First-principles data

Task: estimate the HISS result for TaMoSi (010) [Ima2] (9.0 Å slab) (remark: doubtful: it includes the strain energy of another functional's geometry).
Answer: surface energy γ 3.49 J/m2